When a (001) slab of alpha-magnesium hydride (No. 136) (d_slab = 12.0 Å) is calculated with rev-vdW-DF2, the electron affinity χ is 2.19 eV.
We ran LDA on a (010) slab of Zn4S2SeTe (No. 8) (d_slab = 4.0 Å) and found that its electron affinity χ is 3.33 eV.